Computed values

The recoil ejection of GeHSiF3 from the surface of Si0.5Ge0.5(100)(2×1) with one H at each end of every dimer, after taking up 3.3 × 10¹⁴ HF/cm² (GeHSiF3 with 2 Ge-Ge bonds to the surface given 6.279 eV of translational energy straight out along the normal, its Ge starting 3.13 Å under the highest atom, single run in a 1.22 nm² cell at 0 K) was studied in r2SCAN molecular dynamics, where its attractive force drawing GeHSiF3 back to the surface after 316.3 fs equals 0.09 eV/Å.